Relaxed structures from a DFT study of interstitial H at the Te core of the 30° Shockley partial in ZnTe (F-43m)

They can include metastable forms and reference structures, such as a clean host or a free molecule. Learned potentials proposed many of the starting structures, and made any amorphous part.

The defect in the dipole's cell (HTe288Zn288, charge +1), relaxed in r2SCAN:
577
Lattice="23.1802 -21.2111 1.0321 21.8721 21.2111 -1.1864 0 0 17.2967" pbc="T T T"
Te 11.898 10.186 -0.566
Zn 14.408 11.023 -0.452
Zn 29.388 11.047 -0.523
Te 29.383 13.67 -0.481
Te 16.931 6.585 -0.397
Zn 26.926 7.517 -0.407
Te 19.418 10.129 -0.38
Te 26.906 10.15 -0.426
Zn 21.911 11.016 -0.372
Te 14.429 13.688 -0.443
Zn 16.942 14.549 -0.362
Zn 24.424 14.561 -0.376
Zn 24.516 3.975 -0.26
Te 24.453 6.615 -0.345
Zn 19.42 7.473 -0.35
Te 21.929 13.666 -0.347
Te 24.47 17.206 -0.299
Zn 19.519 18.1 -0.255
Te 22.048 3.079 -0.234
Te 27.229 -0.455 -0.055
Zn 14.714 0.368 -0.064
Zn 22.218 0.439 -0.072
Zn 29.662 0.502 -0.072
Zn 19.896 -3.096 0.1
Zn 27.428 -3.107 0.148
Te 17.419 -3.987 0.159
Te 15.008 -7.522 0.349
Te 32.584 -3.905 0.278
Zn 12.44 -3.142 0.337
Zn 32.567 -6.601 0.372
Zn 10.007 -6.682 0.585
Te 9.984 -4.07 0.658
Te 40.18 -4.005 0.748
Zn 35.126 -3.136 0.651
Zn 5.095 -3.099 0.833
Te 42.846 -0.455 0.919
Te 35.366 -0.447 0.949
Te 5.206 -0.453 0.993
Zn 2.751 0.472 1.048
Zn 40.38 0.454 0.966
Te 40.558 3.098 1.179
Zn 5.533 3.939 1.178
Zn 35.693 4.095 1.331
Te 35.681 6.704 1.403
Zn 33.169 0.729 1.543
Zn 8.111 7.465 1.472
Te 33.183 3.287 1.6
Te 13.164 6.571 1.635
Zn 30.654 7.573 1.613
Te 30.652 10.191 1.624
Te 10.799 2.947 1.705
Zn 15.652 7.46 1.748
Te 15.66 10.127 1.718
Zn 25.655 11.033 1.744
Zn 28.153 14.564 1.698
Zn 13.267 3.889 1.808
Zn 28.225 4.014 1.827
Te 20.703 6.606 1.823
Te 28.193 6.643 1.75
Zn 23.187 7.495 1.814
Te 23.167 10.14 1.788
Zn 18.159 11.006 1.777
Te 18.185 13.664 1.799
Te 25.662 13.673 1.775
Zn 20.688 14.551 1.82
Te 18.313 3.071 1.918
Te 25.78 3.084 1.913
Zn 20.789 3.96 1.923
Te 20.747 17.203 1.897
Zn 23.252 18.11 1.879
Te 16.001 -0.492 2.125
Te 23.489 -0.453 2.107
Te 30.964 -0.438 2.117
Zn 11.209 0.322 2.089
Zn 18.469 0.431 2.078
Zn 25.955 0.446 2.088
Te 26.156 -18.102 2.279
Zn 21.192 -17.207 2.311
Te 21.165 -3.976 2.273
Te 28.731 -3.968 2.337
Zn 16.166 -3.121 2.327
Zn 23.651 -3.098 2.262
Te 21.259 -14.563 2.386
Te 28.767 -14.595 2.389
Zn 23.77 -13.682 2.365
Te 23.781 -11.029 2.391
Zn 26.289 -10.157 2.41
Zn 18.787 -10.14 2.427
Te 18.75 -7.501 2.405
Te 26.271 -7.498 2.377
Zn 21.24 -6.621 2.358
Zn 28.777 -6.638 2.43
Zn 31.24 -3.116 2.388
Zn 16.312 -13.649 2.474
Te 31.309 -11.064 2.5
Te 16.292 -11.021 2.509
Zn 13.753 -6.665 2.523
Te 13.706 -4.04 2.471
Zn 33.811 -10.172 2.61
Te 33.826 -7.49 2.561
Zn 11.282 -10.171 2.675
Te 11.27 -7.552 2.717
Zn 36.348 -6.663 2.746
Te 36.401 -3.99 2.817
Zn 8.793 -3.116 2.859
Zn 38.939 -3.125 2.914
Te 6.305 -4.013 2.969
Te 8.859 -0.487 3.042
Te 39.103 -0.462 3.108
Zn 6.443 0.515 3.145
Zn 36.671 0.505 3.134
Zn 44.105 0.457 3.097
Te 1.524 -0.448 3.21
Te 6.777 3.13 3.417
Zn 39.358 4.016 3.353
Te 36.852 3.126 3.466
Zn 34.431 7.569 3.588
Zn 9.348 3.954 3.655
Te 9.367 6.607 3.659
Zn 31.886 4.123 3.782
Te 31.927 6.726 3.759
Zn 11.9 7.442 3.776
Te 11.889 10.127 3.753
Zn 29.391 11.053 3.801
Te 29.392 13.679 3.842
Te 16.942 6.606 3.935
Zn 26.927 7.519 3.917
Te 19.419 10.135 3.945
Te 26.909 10.153 3.898
Zn 14.394 10.996 3.869
Te 14.422 13.666 3.881
Zn 24.427 14.565 3.948
Te 14.566 3.058 4.021
Te 29.487 3.122 3.995
Te 24.453 6.615 3.979
Zn 19.435 7.484 3.977
Zn 21.914 11.021 3.952
Te 21.93 13.67 3.977
Zn 16.934 14.536 3.961
Te 24.476 17.212 4.026
Te 22.054 3.077 4.102
Zn 17.042 3.96 4.063
Zn 24.522 3.975 4.069
Zn 19.513 18.093 4.067
Te 19.741 -0.455 4.264
Te 27.231 -0.453 4.271
Zn 14.824 0.443 4.298
Zn 22.215 0.437 4.251
Zn 29.663 0.504 4.253
Zn 24.933 -17.213 4.445
Te 24.932 -3.973 4.441
Zn 19.899 -3.095 4.428
Te 12.392 -0.519 4.372
Te 22.414 -18.107 4.463
Te 25.009 -14.563 4.525
Zn 27.535 -13.703 4.547
Te 22.501 -7.498 4.524
Zn 24.998 -6.627 4.527
Te 17.424 -3.992 4.495
Zn 27.427 -3.105 4.472
Te 17.526 -14.559 4.621
Zn 20.028 -13.669 4.555
Te 20.028 -11.026 4.584
Te 27.546 -11.037 4.576
Zn 22.529 -10.147 4.55
Te 30.061 -7.498 4.608
Zn 17.493 -6.63 4.573
Te 32.583 -3.907 4.602
Zn 12.463 -3.139 4.634
Zn 15.04 -10.153 4.685
Zn 30.062 -10.178 4.652
Te 15.01 -7.525 4.679
Zn 32.565 -6.603 4.698
Te 12.543 -11.024 4.82
Zn 10.022 -6.686 4.899
Te 10.015 -4.067 4.965
Zn 35.125 -3.138 4.975
Te 40.175 -4.015 5.071
Zn 5.103 -3.092 5.15
Te 42.833 -0.46 5.238
Te 5.264 -0.443 5.323
Te 35.368 -0.449 5.274
Zn 10.086 0.381 5.32
Zn 40.371 0.454 5.287
Zn 2.788 0.465 5.385
Te 40.554 3.098 5.5
Zn 5.542 3.975 5.596
Zn 35.694 4.094 5.656
Te 35.682 6.703 5.728
Te 10.591 2.991 5.813
Zn 8.123 7.457 5.83
Zn 33.172 0.729 5.869
Te 33.184 3.287 5.925
Zn 30.655 7.575 5.937
Te 30.653 10.193 5.947
Te 13.131 6.534 5.984
Te 15.644 10.106 6.044
Zn 28.149 14.559 6.023
Zn 13.151 3.846 6.095
Te 20.704 6.608 6.149
Te 28.194 6.644 6.074
Zn 15.636 7.435 6.082
Zn 23.189 7.495 6.139
Te 23.166 10.139 6.112
Zn 18.147 10.993 6.103
Zn 25.654 11.03 6.068
Te 18.178 13.653 6.123
Te 25.659 13.67 6.098
Zn 20.681 14.544 6.144
Te 18.304 3.075 6.248
Te 25.781 3.083 6.242
Zn 28.225 4.014 6.153
Te 20.74 17.197 6.219
Zn 23.245 18.104 6.2
Zn 20.783 3.963 6.252
Te 23.485 -0.453 6.433
Te 30.965 -0.437 6.441
Zn 18.501 0.436 6.424
Zn 25.953 0.445 6.413
Te 16.039 -0.472 6.476
Te 26.178 -18.101 6.602
Zn 21.186 -17.206 6.628
Te 21.166 -3.975 6.601
Zn 23.653 -3.097 6.589
Te 21.256 -14.562 6.707
Te 28.769 -14.579 6.727
Zn 23.764 -13.676 6.685
Te 23.778 -11.025 6.712
Zn 26.286 -10.155 6.727
Te 18.75 -7.498 6.736
Te 26.27 -7.497 6.697
Zn 21.241 -6.62 6.684
Zn 28.775 -6.634 6.748
Te 28.731 -3.966 6.659
Zn 16.16 -3.113 6.652
Zn 31.239 -3.114 6.711
Zn 16.314 -13.65 6.799
Te 31.309 -11.073 6.834
Te 16.294 -11.023 6.834
Zn 18.788 -10.138 6.754
Zn 13.754 -6.648 6.848
Te 13.699 -4.024 6.803
Zn 33.813 -10.19 6.927
Te 33.826 -7.504 6.88
Zn 11.283 -10.162 7
Te 11.27 -7.541 7.045
Zn 36.346 -6.67 7.067
Te 36.4 -3.995 7.14
Zn 8.793 -3.154 7.142
Zn 38.938 -3.128 7.237
Te 6.298 -4.019 7.291
Te 8.949 -0.569 7.426
Te 39.105 -0.465 7.434
Zn 44.09 0.457 7.409
Te 1.505 -0.451 7.515
Zn 6.509 0.443 7.531
Zn 36.674 0.505 7.459
Zn 39.358 4.016 7.677
Te 6.778 3.076 7.78
Te 36.853 3.125 7.791
Zn 34.431 7.569 7.911
Zn 9.368 3.812 7.992
Te 9.368 6.521 8.002
Zn 31.888 4.124 8.106
Te 31.927 6.727 8.083
Zn 11.87 7.437 8.122
Te 11.88 10.12 8.076
Zn 29.388 11.047 8.125
Zn 26.927 7.516 8.241
Te 26.906 10.15 8.222
Zn 14.388 10.992 8.194
Te 14.419 13.663 8.203
Te 29.384 13.671 8.167
Te 14.464 3.043 8.329
Te 29.49 3.121 8.319
Te 16.925 6.587 8.261
Te 24.454 6.614 8.303
Zn 19.422 7.471 8.3
Te 19.411 10.125 8.269
Zn 21.907 11.013 8.275
Te 21.924 13.663 8.3
Zn 16.932 14.534 8.285
Zn 24.42 14.557 8.271
Te 24.465 17.203 8.347
Te 22.045 3.078 8.43
Zn 16.966 3.93 8.37
Zn 24.514 3.975 8.395
Zn 19.514 18.094 8.392
Te 12.247 -0.58 8.599
Te 19.749 -0.452 8.606
Te 27.231 -0.455 8.595
Zn 14.694 0.407 8.577
Zn 22.221 0.439 8.584
Zn 29.663 0.503 8.577
Te 22.406 -18.107 8.778
Zn 24.92 -17.207 8.757
Te 25 -14.558 8.844
Te 22.503 -7.499 8.849
Te 17.42 -3.976 8.824
Te 24.935 -3.976 8.765
Zn 19.899 -3.094 8.755
Zn 27.429 -3.107 8.797
Te 17.527 -14.56 8.947
Zn 20.029 -13.671 8.88
Zn 27.516 -13.682 8.877
Te 20.031 -11.028 8.909
Te 27.539 -11.023 8.897
Zn 22.531 -10.148 8.877
Te 30.058 -7.486 8.928
Zn 17.491 -6.617 8.901
Zn 25.001 -6.63 8.852
Te 32.583 -3.905 8.922
Zn 15.042 -10.152 9.007
Zn 30.053 -10.16 8.97
Te 15.012 -7.524 8.999
Zn 32.566 -6.6 9.012
Zn 12.443 -3.144 8.996
Te 12.544 -11.023 9.142
Zn 10.009 -6.686 9.23
Te 9.987 -4.073 9.299
Zn 35.126 -3.138 9.297
Te 40.175 -4.016 9.395
Zn 5.089 -3.105 9.479
Te 5.194 -0.455 9.634
Te 42.844 -0.459 9.565
Te 35.367 -0.449 9.597
Zn 40.379 0.453 9.612
Zn 2.738 0.47 9.689
Te 40.556 3.097 9.823
Zn 5.487 3.987 9.914
Zn 35.694 4.095 9.98
Te 35.682 6.704 10.052
Zn 8.105 7.483 10.12
Zn 33.171 0.729 10.192
Te 10.687 3.003 10.216
Te 33.185 3.287 10.249
Te 13.155 6.584 10.307
Zn 30.655 7.573 10.262
Te 30.652 10.191 10.272
Zn 28.147 14.558 10.346
Te 28.193 6.643 10.399
Zn 15.654 7.466 10.411
Te 15.653 10.129 10.369
Te 23.164 10.136 10.435
Zn 18.156 11.004 10.428
Zn 25.651 11.029 10.392
Te 18.182 13.662 10.447
Te 25.657 13.669 10.422
Zn 13.189 3.911 10.497
Zn 28.227 4.014 10.476
Te 20.7 6.603 10.469
Zn 23.186 7.491 10.461
Zn 20.686 14.55 10.468
Te 20.744 17.202 10.544
Zn 23.25 18.109 10.527
Te 18.253 3.079 10.566
Te 25.783 3.082 10.562
Zn 20.744 3.956 10.57
Zn 11.147 0.38 10.721
Zn 18.443 0.441 10.73
Zn 25.957 0.445 10.738
Te 23.491 -0.455 10.759
Te 15.961 -0.441 10.788
Te 30.966 -0.439 10.765
Te 26.139 -18.099 10.916
Te 21.168 -3.977 10.924
Zn 23.654 -3.1 10.912
Zn 21.188 -17.207 10.952
Te 21.257 -14.563 11.033
Te 28.754 -14.568 11.039
Zn 23.766 -13.678 11.015
Te 23.781 -11.027 11.039
Te 26.272 -7.498 11.025
Zn 21.243 -6.622 11.008
Te 28.733 -3.968 10.985
Zn 16.151 -3.079 10.977
Zn 31.241 -3.116 11.035
Zn 16.313 -13.649 11.123
Te 31.302 -11.054 11.142
Zn 26.289 -10.156 11.06
Zn 18.789 -10.141 11.076
Te 18.752 -7.502 11.055
Zn 28.778 -6.637 11.078
Te 13.709 -4.043 11.123
Te 16.293 -11.022 11.159
Zn 33.805 -10.166 11.241
Te 33.824 -7.487 11.198
Zn 13.756 -6.667 11.172
Zn 11.282 -10.169 11.324
Te 11.27 -7.55 11.365
Zn 36.348 -6.664 11.39
Te 36.401 -3.991 11.462
Zn 8.782 -3.137 11.497
Te 6.293 -4.02 11.615
Zn 38.939 -3.126 11.56
Te 8.82 -0.51 11.642
Zn 44.104 0.455 11.743
Te 39.105 -0.463 11.756
Zn 6.416 0.513 11.799
Zn 36.673 0.506 11.781
Te 1.524 -0.45 11.856
Zn 39.36 4.016 12.001
Te 6.707 3.126 12.08
Te 36.854 3.126 12.115
Zn 9.268 3.954 12.23
Zn 34.431 7.57 12.237
Te 9.357 6.613 12.294
Zn 31.888 4.123 12.431
Te 31.927 6.726 12.407
Zn 11.875 7.505 12.419
Te 11.877 10.174 12.39
Zn 29.389 11.052 12.448
Te 26.907 10.151 12.545
Zn 14.395 11.01 12.52
Te 14.423 13.679 12.528
Te 29.389 13.677 12.49
Te 29.49 3.121 12.643
Te 16.947 6.604 12.579
Te 24.451 6.614 12.627
Zn 19.436 7.481 12.623
Zn 26.925 7.517 12.565
Te 19.42 10.135 12.593
Zn 21.914 11.02 12.599
Te 21.93 13.67 12.624
Zn 16.937 14.542 12.61
Zn 24.425 14.565 12.595
Te 22.042 3.076 12.736
Zn 16.921 3.942 12.703
Zn 24.512 3.973 12.711
Te 24.473 17.211 12.674
Zn 19.516 18.096 12.717
Te 14.414 3.144 12.776
Te 19.729 -0.453 12.907
Te 27.233 -0.455 12.92
Zn 22.205 0.436 12.896
Zn 29.666 0.502 12.902
Te 12.349 -0.515 13
Zn 14.751 0.534 12.953
Te 22.402 -18.108 13.104
Zn 24.915 -17.209 13.093
Te 17.419 -3.986 13.131
Te 24.935 -3.975 13.091
Zn 19.894 -3.092 13.073
Zn 27.43 -3.106 13.121
Te 25.004 -14.561 13.173
Zn 20.029 -13.672 13.205
Zn 27.528 -13.697 13.218
Te 20.031 -11.028 13.233
Te 27.545 -11.033 13.227
Zn 22.531 -10.149 13.202
Te 22.504 -7.5 13.174
Zn 17.491 -6.625 13.216
Zn 25.001 -6.629 13.177
Te 32.584 -3.906 13.248
Te 17.527 -14.56 13.27
Zn 15.041 -10.154 13.334
Zn 30.062 -10.176 13.307
Te 15.01 -7.527 13.328
Te 30.061 -7.496 13.256
Zn 32.566 -6.601 13.341
Zn 12.452 -3.126 13.27
Te 12.542 -11.023 13.469
Zn 10.018 -6.684 13.546
Te 10.007 -4.067 13.61
Zn 35.126 -3.136 13.622
Te 40.177 -4.01 13.719
Zn 5.098 -3.093 13.801
Te 42.838 -0.458 13.888
Te 35.369 -0.448 13.922
Zn 10 0.32 13.931
Zn 40.374 0.455 13.935
Te 5.263 -0.45 13.982
Zn 2.786 0.463 14.036
Te 40.555 3.098 14.149
Te 10.46 2.894 14.296
Zn 5.504 3.934 14.326
Zn 35.695 4.094 14.305
Te 35.683 6.703 14.376
Zn 33.172 0.729 14.517
Zn 8.113 7.447 14.466
Te 33.185 3.287 14.574
Te 13.16 6.677 14.582
Zn 30.654 7.575 14.585
Te 30.651 10.193 14.595
Te 28.192 6.644 14.722
Zn 15.667 7.485 14.713
Te 15.666 10.148 14.692
Zn 25.652 11.028 14.716
Te 25.655 13.667 14.746
Zn 28.145 14.554 14.671
Zn 28.223 4.014 14.798
Te 20.704 6.606 14.796
Zn 23.187 7.493 14.787
Te 23.165 10.137 14.759
Zn 18.166 11.016 14.751
Te 18.188 13.671 14.772
Zn 20.691 14.554 14.793
Te 18.292 3.075 14.863
Te 25.778 3.083 14.883
Zn 20.77 3.96 14.884
Te 20.745 17.204 14.869
Zn 23.25 18.108 14.852
Zn 12.902 4.016 15.049
Te 16.015 -0.474 15.092
Te 23.483 -0.453 15.075
Te 30.967 -0.438 15.09
Zn 18.476 0.44 15.064
Zn 25.951 0.445 15.058
Te 26.138 -18.106 15.243
Te 21.165 -3.976 15.244
Zn 23.651 -3.098 15.235
Zn 21.189 -17.207 15.28
Zn 23.768 -13.68 15.341
Te 26.273 -7.497 15.348
Zn 21.241 -6.621 15.33
Te 28.733 -3.967 15.309
Zn 16.15 -3.11 15.286
Te 21.258 -14.563 15.357
Te 28.762 -14.596 15.377
Zn 16.315 -13.651 15.448
Te 23.781 -11.028 15.363
Zn 26.289 -10.156 15.382
Zn 18.789 -10.14 15.4
Te 18.75 -7.501 15.377
Zn 28.778 -6.636 15.4
Te 13.691 -4.024 15.44
Zn 31.242 -3.116 15.36
Te 31.31 -11.074 15.483
Te 16.294 -11.024 15.483
Te 33.825 -7.486 15.528
Zn 13.749 -6.647 15.493
Zn 11.28 -10.16 15.649
Zn 33.808 -10.168 15.58
Te 11.265 -7.539 15.694
Zn 36.348 -6.66 15.717
Te 36.402 -3.987 15.788
Zn 8.784 -3.161 15.795
Te 6.291 -4.027 15.941
Zn 38.94 -3.123 15.886
Te 8.907 -0.584 16.075
Te 39.107 -0.461 16.083
Zn 36.674 0.506 16.108
Zn 44.097 0.459 16.061
Te 1.511 -0.451 16.171
Zn 6.462 0.547 16.187
Zn 39.361 4.015 16.328
Te 6.85 3.105 16.389
Te 36.855 3.126 16.44
H 12.01 4.546 16.462
Zn 10.412 4.102 16.635
Te 9.399 6.581 16.641
Zn 34.43 7.569 16.559
Te 31.926 6.727 16.731
Zn 11.886 7.517 16.734
Zn 31.885 4.124 16.754
Te 14.574 2.984 17
Te 29.487 3.121 16.966
Zn 17.025 3.921 17.023
Te 12.236 -0.583 17.215
Te 19.747 -0.455 17.237
Te 22.405 -18.106 17.433
Zn 24.924 -17.216 17.419
Te 24.933 -3.975 17.413
Te 25.008 -14.563 17.496
Zn 20.03 -13.672 17.53
Zn 27.531 -13.69 17.529
Te 27.544 -11.028 17.55
Zn 22.532 -10.149 17.525
Te 22.502 -7.499 17.497
Zn 17.491 -6.624 17.541
Zn 25.001 -6.629 17.501
Te 17.528 -14.56 17.596
Te 20.031 -11.028 17.557
Zn 30.059 -10.166 17.623
Te 30.061 -7.49 17.58
Zn 15.04 -10.151 17.655
Te 12.542 -11.023 17.79
